Task: estimate the transition-state theory on ωB97M-V//r²SCAN+rVV10 result for the reaction [C4H9S]* + HfCp(NMe2)3 → NMe2* + [C4H9S]Hf(C5H5)(NMe2)2 (HfCp(NMe2)3 = (cyclopentadienyl)tris(dimethylamido)hafnium) at a full inhibitor layer of butanethiol (bound by BuSH + OH* → C4H9S* + H2O; 3.3 per nm²), less one molecule per cell, on amorphous HfO2 surface bearing 6.7 OH groups per nm² (supercell area 1.19 nm², p_gas = 10 Pa) (remark: not checked against measurements; from a constrained structure, not a true saddle; in the adsorbed product the ligand only bridges to the surface; one patch of a glass that a learned potential made; the constraint may raise the top; the products lie above the transition state; the separated products may be too high; with estimated vibrations).
Answer: log10(net TOF / s⁻¹) at 150 °C, without competing reactions -10.4, log10(net TOF / s⁻¹) at 250 °C, without competing reactions -10.9 and log10(net TOF / s⁻¹) at 350 °C, without competing reactions -8.7

Q: What does RPBE on r²SCAN geometries give for vacancy-mediated migration of Li in CoSi2 (Fm-3m) (substitutional on the Si site, paired with V_Si) (remark: the same calculation in r2SCAN missed its lab check; an upper bound; a lower path may be missing)?
A: The activation energy of diffusion at a fixed vacancy concentration is 1.34 eV.

Q: What does ωB97M-V//ωB97X-D3(BJ) give for the gas-phase reaction Ru(tmm)(CO)2 + HOSiH2OSiH2OH → RuH(OSiH2OSiH2OH)(tmm)(CO)2 (second reactant: a molecular model of a pair of neighbouring silanols; surface modeled: silica; tmm: trimethylenemethane) (remark: not checked against measurements; the saddle lies below the product; a proton relay through the neighboring OH wasn't searched, and can be far lower)?
A: The 298 K activation enthalpy for the singlet channel measured from the separated-reactant asymptote is 68.7 kJ mol⁻¹.

Task: estimate the r²SCAN + spin-orbit coupling result for BaPd2Sb2 (P4/nmm) (DFT-r2SCAN optimised crystal structure).
Answer: specific Sharvin conductance, (001) plane 0.161 ×10¹⁵ S/m², specific Sharvin conductance, (100) plane 0.470 ×10¹⁵ S/m², specific Sharvin conductance, (110) plane 0.470 ×10¹⁵ S/m², specific Sharvin conductance, (101) plane 0.439 ×10¹⁵ S/m² and specific Sharvin conductance, (111) plane 0.451 ×10¹⁵ S/m²

Q: What does r2SCAN meta-GGA give for an isolated [0001] wire in vacuum, 1.07 nm in diameter, of TaN (P-6m2) (24 atoms per unit cell, composition Ta12N12, T = 300 K, transport along the wire axis) (remark: not checked against measurements; magnetic here, unlike the bulk, perhaps spuriously; functionals differ widely on its moments)?
A: The ballistic electrical conductance for a chemical potential shift of -0.2 eV is 5.86 G₀, the ballistic electrical conductance for a chemical potential shift of -0.1 eV is 5.42 G₀, the ballistic electrical conductance for a chemical potential shift of +0.1 eV is 5.72 G₀ and the ballistic electrical conductance for a chemical potential shift of +0.2 eV is 6.82 G₀.

Task: estimate the r²SCAN+rVV10 result for an unsupported (110) nanosheet comprising 8 cationic layers of orthorhombic Pca21-Hf0.5Zr0.5O2 (polarization along c, alternating Hf and Zr planes, 3 O per 37 Å² cell on each surface replaced by 2 F each) (remark: not checked against measurements; it may have no barrier to the lower form; only metastable).
Answer: average surface M–O_3c bond length 2.06 Å and average Bader charge of surface O_3c -1.29 e

Q: What does RPBE//rev-vdW-DF2 give for the dissociation step *CHCNCH → *CHNC + *CH on the (111) facet of Ir?
A: The reaction barrier measured from the adsorbed reactant is 1.23 eV.

Q: What does PBEsol ΔSCF on r²SCAN+rVV10 geometries give for a C atom (in C3H7Cl2Si; bonded to 3 H and C) of the adsorbed product of the step O-H* + Si(nPr)Cl3 → O-Si(nPr)Cl2* + HCl on amorphous SiO2 with 4.1 OH per nm² (coverage 0.69 per nm²) (remark: its lab check passed, but had no case like this; one small patch, and a learned potential made the glass; the surface is metastable, as it has a lower form; the product may have lower forms)?
A: The C 1s core-level binding energy (CLBE, from the surface's pre-adsorption vacuum level, aligned to one measured peak) is 290.07 eV.

Q: What does B2GP-PLYP-D3(BJ)//ωB97X-D3(BJ) give for the gas-phase dissociative ionization e⁻ + SnCp(OH) → SnCp⁺ + OH + 2 e⁻ (remark: not checked against measurements)?
A: The thermochemical reaction threshold ΔE(0 K) is 9.11 eV.

Task: estimate the r2SCAN meta-GGA result for Si (Fd-3m) with N on 1.85% of the Si sites (9.2×10²⁰ cm⁻³) (periodic array of neutral dopants, at the undoped r2SCAN lattice, site symmetry 3m, no spin-orbit coupling) (remark: not checked against measurements; another form is close in energy, and other methods may prefer it).
Answer: doping-induced shift of the lowest majority-spin CBM sublevel -0.039 eV, spectral weight of the lowest sublevel of the split conduction band edge (majority spin) 73 %, doping-induced shift of the second-lowest sublevel of the split conduction band edge (majority spin) 0.397 eV and spectral weight of the second-lowest level into which the conduction band edge splits (majority spin) 18 %

Task: estimate the DFT (PBEsol) result for Si-site Cu (Cu_Si) in PtSi (Pnma) (remark: not checked against measurements; the crystal distorts easily, so it may depend on the cell).
Answer: formation energy above that of the most favorable Cu site, at the Pt-rich extreme where the formation energy of a native defect falls to zero 0.00 eV, formation energy above that of the most favorable Cu site, at the Si-rich extreme where the formation energy of a native defect falls to zero 0.64 eV and E_f − E_f,min for Cu sites at mid-range chemical potentials 0.00 eV

Task: estimate the rev-vdW-DF2 result for the reaction Mo(CH2CHCH2)Cp(CO)2(g) + 8 H2O(g) → Mo(s) + 10 CO(g) + 13 H2(g) (remark: this method missed its lab check, putting depositions too far uphill).
Answer: electronic contribution to the reaction energy 15.02 eV, Gibbs free energy of reaction at 200 °C and 1 bar partial pressure of each gas 3.24 eV, Gibbs free energy of reaction at 300 °C and 1 bar partial pressure of each gas 1.38 eV and Gibbs free energy of reaction at 400 °C and 1 bar partial pressure of each gas -0.50 eV

Q: What does r2SCAN meta-GGA give for a Zn atom (bonded to 4 O; 2.99 Å from the defect) at an O vacancy (charge +2; the missing O was bonded to 2 In and 2 Zn; nearest metals Zn at 2.1 Å, In at 2.3 Å, In at 2.5 Å, Zn at 3.0 Å and Zn at 3.1 Å) in amorphous In-Zn oxide (In:Zn = 1:1) (remark: not checked against measurements; a learned potential made the glass; without the cell's charged background, about 0.2 eV higher per unit of positive charge; with the core hole its sign may differ)?
A: The initial-state zinc 1s core-electron binding energy minus its mean value in the film without defects is -0.09 eV and the Zn 1s binding energy shift in the initial-state approximation, relative to the same atom without the defect is 0.07 eV.

Task: estimate the r2SCAN meta-GGA result for Co segregant at the Ta-terminated Mo(110)/WC-type TaN(0001) coincidence interface (substituting at the most open Mo lattice site, areal density one solute per 1.05 nm², 15:14 cell matching, rotation angle 0.4°, TaN in-plane strains of 1.4% and -0.7%) (remark: not checked against measurements; an idealized interface, with no sites tried inside the TaN).
Answer: segregation energy relative to a substitutional site in bulk Mo (negative = favorable segregation) 0.02 eV

Task: estimate the HISS + transition-state theory with a kT/h prefactor result for a Si dangling bond (backed by one Ge, one O and one Si) near the interface of HfO2/SiO2 on Si0.75Ge0.25(001) strained to Si (0.6 Å into the Si0.75Ge0.25 from interface 1, the upper (001) face of Si0.75Ge0.25 against SiO2, total charge 0, reaction: Si-H → H in one of that atom's back bonds) (remark: one path at one site in one model; the same calculation in HSE06 missed its lab check).
Answer: common logarithm of the forward rate coefficient in s⁻¹, with zero-point correction, at 125 °C -17.3 and common logarithm of the forward rate coefficient in s⁻¹, with zero-point correction, at 400 °C -4.7

Q: What does rev-vdW-DF2 give for Al(N(CH3)2)2(Me-amd)(ads) on RhAl(110) (Al/Rh termination) (Me-amd: N,N'-dimethylacetamidinate) (remark: this method missed its lab check on binding energies)?
A: The harmonic free energy of adsorption at 10 Pa and 200 °C is -0.65 eV, the harmonic free energy of adsorption at 10 Pa and 300 °C is -0.26 eV and the harmonic free energy of adsorption at 10 Pa and 400 °C is 0.13 eV.

Q: What does r²SCAN-D4//ωB97X-D3(BJ) give for the gas-phase dissociative ionization e⁻ + GaMe2(OAc) → GaMe(OAc)⁺ + CH3 + 2 e⁻ (remark: not checked against measurements)?
A: The thermochemical reaction threshold ΔE(0 K) is 9.51 eV.

Q: What does r2SCAN meta-GGA give for the fluorine-on-oxygen substitutional defect in amorphous indium-gallium-zinc oxide (In:Ga:Zn molar ratio of 1:1:2) (on O site, pre-defect bond distances 1.97 Å to Zn and 2.12/2.17/2.30 Å to In, EC − EF = 0, w.r.t. ½F2 and ½O2) (remark: a learned potential made the glass; not checked against measurements; one site in one model)?
A: The E_form, charge state +1 is -0.75 eV.

Q: What does r²SCAN+rVV10 give for NH3 on the clean Ti-terminated TiN(111) surface (adsorbed as the whole molecule, 1.08 per square nanometre) (remark: this method missed its lab check; the slab's magnetism is unchecked; the slab's magnetism is probably much exaggerated)?
A: The E_slab+ads − E_slab − E_ads,free is -1.20 eV.

Task: estimate the r2SCAN meta-GGA result for an ordered alloy with Ge substituting for 1 of 8 Al atoms in AlN (P63mc) (wurtzite-type, uncharged Al7GeN8 cell in space group P3m1, [0001] tensile loading with all other stresses relaxed to zero) (remark: run without spin, though a magnetic state lies lower at the highest stress).
Answer: min. Ge-N distance at max. stress (neighbors defined at zero strain) 1.94 Å, maximum Ge–N bond length at peak stress (bonds as defined in the unstrained crystal) 2.94 Å, min. Al-N distance at max. stress (neighbors defined at zero strain) 1.82 Å and maximum Al–N bond length at peak stress (bonds as defined in the unstrained crystal) 2.35 Å

Q: What does HSE06 (partly with r²SCAN force constants) + T-matrix and Boltzmann transport give for oxygen vacancies in α-Ga2O3 (R-3c) (neutral, defect concentration 1 × 10²⁰ cm⁻³) (remark: the same calculation in r2SCAN missed its lab check; the change in the bonds probably reaches beyond the atoms calculated; a lower structure may have been missed; this charge state may not be the stable one)?
A: The average phonon-defect scattering rate at 1.5 THz is 85 ns⁻¹, the average phonon-defect scattering rate at 2 THz is 6.5 ns⁻¹, the average phonon-defect scattering rate at 3 THz is 33 ns⁻¹, the average phonon-defect scattering rate at 4 THz is 61 ns⁻¹, the average phonon-defect scattering rate at 6 THz is 79 ns⁻¹ and the average phonon-defect scattering rate at 8 THz is 96 ns⁻¹.

Task: estimate the rev-vdW-DF2//r²SCAN+rVV10 result for HfCl4 adsorbed on a full inhibitor layer of acetic acid (bound by AcOH → C2H3O2* + ½ H2; 6.8 per nm²), less one molecule per cell, on bare Co(0001) (1.47 nm² cell) (remark: not checked against measurements; the inhibitors move aside, over an unknown barrier).
Answer: adsorption energy for molecular (undissociated) adsorption, negative if favorable -2.18 eV

Task: estimate the transition-state theory on r²SCAN+rVV10 result for the reaction Si-O + HF → Si-F + H-O of one molecule with one Si-O bond in methylated silica glass (SiCOH) with three Si atoms per methyl group (simulation cell Si30C10O55H30) (scissile bond 1.63 Å, one site picked for low product energy, Si reaction center bound to 3 O and 1 C, departing O bound to 2 Si at 151° from the scissile bond) (remark: not checked against measurements; the glass is a bond-switching model; no tunnelling or back reaction).
Answer: log10 of the pre-exponential factor in s⁻¹ at 900 °C, including the zero-point contribution 12.9

Q: What does r²SCAN+rVV10 give for a Cl atom (bonded to Zr of the surface) of reacted HCl (split into Cl (on Zr) and H (on O)) on clean m-ZrO2(-111) (adsorption density 0.75 nm⁻²) (remark: other products may be lower)?
A: The adsorbate–surface Cl–Zr bond length is 2.59 Å and the height h above the top non-H atom of the adsorbate-free slab is 0.9 Å.

Task: estimate the BEEF-vdW on rescaled rev-vdW-DF2 geometries result for Cl substituting for one Rh atom 0.7 Å beneath the stepped Rh(211) surface (optimized geometry has Cl off its nominal site) (remark: the same calculation in rev-vdW-DF2 missed its lab check on pure metals; metastable, as the impurity lies lower away from the site).
Answer: Cl-for-Rh substitutional energy with μ(Cl) = E(HCl, gas) − ½E(H2, gas) and μ(Rh) = E(solid Rh) per atom 0.06 eV and ΔE_seg (this site minus the equivalent site at 4.5 Å depth) -3.47 eV

Task: estimate the RPBE//rev-vdW-DF2 result for the reaction AlI* → Al* + I* on Al-terminated θ-CuAl2(001) (remark: this method puts whole depositions too far uphill).
Answer: reaction energy at infinite separation of the adsorbed species -0.20 eV

Task: estimate the DD-r²SCAN result for Ga-site Pt (Pt_Ga) in zinc-blende GaAs (F-43m) (total spin moment of 1 μB in the 0 charge state and 0 μB in the -1 charge state) (remark: the spin is unsure; a lower electronic state was found; from an extrapolated curve; such barriers missed their lab check, and real ones can be far lower).
Answer: classical hole capture barrier at charge -1 from the configuration coordinate diagram 0.49 eV

Task: estimate the ωB97M-V/SMD//B3LYP-D4 with no outer waters result for [TiO(OH)4]2- + C2H4O3 = [TiO(C2H2O3)(OH)2]2- + 2 H2O (aqueous) (ligand, in any protonation state: glycolate) (remark: not checked against measurements, and ωB97M-V/SMD's mean absolute error on binding constants is 8.1 log units).
Answer: logarithmic equilibrium constant log K at 25 °C 15.6 and ΔrG⦵(25 °C) -89.2 kJ mol⁻¹

Q: What does ωB97X-D3(BJ) give for gaseous SiMe3(OH)⁺ (doublet, cation of: hydroxytrimethylsilane)?
A: The smallest silicon–carbon internuclear separation (central atom to ligand) is 1.835 Å, the max. central atom-ligand distance d(Si-C) is 2.216 Å, the Si–O distance is 1.608 Å, the min ∠C-Si-C is 99 °, the largest C–Si–C bond angle is 122 ° and the min ∠C-Si-O is 99 °.

Task: estimate the PBEsol (partly with r²SCAN force constants) + T-matrix and Boltzmann transport result for O-site Br (Br_O) in alpha-Al2O3 (defect charge +1, concentration 1e20 cm⁻³, carrier-phonon scattering not included) (remark: the same calculation in r2SCAN missed its lab check on dopants that give free carriers; the defect's scattering is probably a little low).
Answer: average phonon-defect scattering rate at 2 THz 1.2 ns⁻¹, average phonon-defect scattering rate at 3 THz 13 ns⁻¹, average phonon-defect scattering rate at 4 THz 160 ns⁻¹, average phonon-defect scattering rate at 6 THz 200 ns⁻¹, average phonon-defect scattering rate at 8 THz 150 ns⁻¹ and average phonon-defect scattering rate at 12 THz 170 ns⁻¹

Q: What does ωB97X-D3(BJ) give for gaseous BeBr2⁻ (doublet, anion of: beryllium dibromide)?
A: The zero-point vibrational energy is 0.072 eV.

Task: estimate the r2SCAN meta-GGA result for an O atom (bonded to 1 In, 1 Ga and 2 Zn; 3.09 Å from the defect) at interstitial H (charge -1; as a hydroxyl; nearest metals Ga at 2.3 Å, Ga at 2.3 Å, Zn at 2.4 Å, Zn at 2.5 Å and In at 3.2 Å) in amorphous phase of InGaZnO4 (270 K/ps quench) (remark: such values missed their lab check; a learned potential made the glass; metals trap two of the electrons, and in HSE06 such forms are almost never as stable as charge +1; includes a lasting rearrangement of the glass; the sign means little, as η is near 1).
Answer: C_Q (e²qQ/h) of ¹⁷O 3.42 MHz and asymmetry parameter η of the electric field gradient tensor 0.96